Computed values

ordered CsI0.5Br1.5 in Cm / r2SCAN / bulk modulus K: 9 GPa